Calculated properties

| compound | space group | theory | me* [m₀] | experimental value |
|---|---|---|---|---|
| YMoN3 | P2_1/m | r2SCAN | 0.66 | - |
| Ge3SCl4 | Cc | r2SCAN+rVV10 | 1.80 | - |
| PbCl2-type BaF2 | - | r2SCAN | 0.78 | - |
| Rb4GaBr7 | C2 | r2SCAN+rVV10 | 1.30 | - |
| K3NaCr2O8 | P-3m1 | r2SCAN | 8.20 | - |
| NaI3O8 | P-4 | r2SCAN | 1.50 | - |
| CeScO2Se | P4mm | r2SCAN | 3.30 | - |
| PrUO4 | R-3m | r2SCAN+U | 15.00 | - |
| InCr5S8 | C2/m | r2SCAN | 1.80 | - |
| SrAs2S4 | P1 | r2SCAN+rVV10 | 0.39 | - |
| K2YSbTe4 | P2/m | r2SCAN+rVV10 | 0.26 | - |
| SrGaSbO5 | C2/c | r2SCAN | 0.35 | - |
| olivine-type LiCoAsO4 | - | r2SCAN+U | 0.49 | - |
| YFe2O4 | C2/m | HSE06 | 3.90 | - |
| TaVRu2Sb2 | Pm | r2SCAN | 0.55 | - |
| EuYbH2I2 | P4mm | r2SCAN+rVV10 | 0.39 | - |
| AgPb2US5 | Cmc2_1 | r2SCAN+rVV10 | 11.00 | - |
| Li2CoSnO4 | P2/m | r2SCAN+U | 0.47 | - |
| MgGeBr4 | R-3m | r2SCAN+rVV10 | 0.43 | - |
| KAlVBr6 | P-31c | r2SCAN+U+rVV10 | 0.75 | - |
| BaCaMgP2 | Cmc21 | r2SCAN+rVV10 | 0.39 | - |
| C6H11N3O3 | P2_1 | r2SCAN+rVV10 | 3.10 | - |
| zincblende GaN | - | r2SCAN | 0.18 | electron mass = 0.15 m_e (zincblende) |
| C4H16Cl6N2Ti | Pnnm | r2SCAN+rVV10 | 9.80 | - |